Formula; System; Functional; Remark; Result
Si-C cleavage by HF(aq) in Si(CH2SiH3)2(OH)-CH2SiH3 (cluster model for SiC or SiCO); 3 extra explicit H2O, [etchant] = 1 M, dissociative mechanism; ωB97M-V/SMD//B3LYP-D4; "this method missed its lab check; no saddle was found, so a constrained structure stands in for it; in ωB97M-V/SMD it lies below a neighboring minimum, so is no barrier from that side"; Gibbs free energy of TS2 (Si–C bond cleavage with H transfer) relative to the separated reactants at 25 °C 131.8 kJ/mol
the aqueous cleavage of the Si-N bond of Si(OH)3-NH2 (a cluster model of silicon nitride) by acid hydrolysis with H3O⁺; 3 further explicit waters, etchant at 1 mol/L, associative path; DLPNO-CCSD(T)/CBS//B3LYP-D4 plus ωB97M-V/SMD solvation; "this method missed its lab check; in ωB97M-V/SMD it lies below a neighboring minimum, so is no barrier from that side"; G(TS2) − G(separated reactants) for H transfer at 25 °C -0.5 kJ/mol
Ge–Ge oxidation in GeH(GeH3)(OH)–GeH3 (Ge cluster model) by CH3CO3H(aq); with 3 extra water molecules treated explicitly, 1 mol L⁻¹ etchant, oxidation via a multistep mechanism; PBE0-D3(BJ)/SMD//B3LYP-D4; "this method missed its lab check; in ωB97M-V/SMD it lies below a neighboring minimum, so is no barrier from that side"; Gibbs free energy change from the isolated reactants to the second transition state (involving 2 H transfers) at 25 °C 73.8 kJ/mol
HCl-induced splitting of GeCl2(OH)-OGeH3 (GeO2 model cluster) at its Ge–O bond under aqueous conditions; associative reaction path, 1 M etchant as a preformed complex, 3 added explicit waters; ωB97M-V/SMD//B3LYP-D4; "this method missed its lab check; in ωB97M-V/SMD it lies below a neighboring minimum, so is no barrier from that side"; G(TS2) − G(separated reactants) for H transfer at 25 °C 26.3 kJ/mol
Si-O cleavage by aqueous HF/CH3COOH in a Si(OSiH3)3-OH cluster representing SiO2; associative reaction path, 1 M etchant as a preformed complex, 3 added explicit waters; r2SCAN-D4/SMD//B3LYP-D4; "this method missed its lab check; in ωB97M-V/SMD it lies below a neighboring minimum, so is no barrier from that side"; G(TS2) − G(separated reactants) for H transfer at 25 °C 30.1 kJ/mol
wet-etch step in which aqueous HF2⁻ cleaves SiH3-Br at the Si-Br bond; with 3 extra explicit water molecules and 1 M etchant, via an associative route; ωB97M-V/C-PCM//B3LYP-D4; "this method missed its lab check; no saddle was found, so a constrained structure stands in for it"; ΔG of TS2 vs. separated reactants (Si–Br cleavage, 25 °C) -35.5 kJ/mol
the aqueous oxidation of the Ge-Ge bond of Ge(GeH3)(OH)2-GeH3 (a cluster model of germanium) by peracetic acid with HF; 3 further explicit waters, etchant at 1 mol/L, its parts already together, multistep oxidation; ωB97M-V/SMD//B3LYP-D4; "this method missed its lab check; probably too high, as this functional overestimates saddles with a long O-O bond"; Gibbs energy of the second transition state relative to the separated reactants (2 Ge-O bonds form, Ge-Ge breaks and O-O breaks, 25 °C) 95.2 kJ/mol
aqueous cleavage of the Si-O bond of Si-OH at a corner of the cube Si8O12, whose other corners bear H (a cluster model of SiO2) by HF with H3O⁺; associative reaction path, 1 M etchant as a preformed complex, 3 added explicit waters; PBE0-D3(BJ)/SMD//B3LYP-D4; "this method missed its lab check; in ωB97M-V/SMD it lies below a neighboring minimum, so is no barrier from that side"; G(TS2) − G(separated reactants) for H transfer at 25 °C 44.9 kJ/mol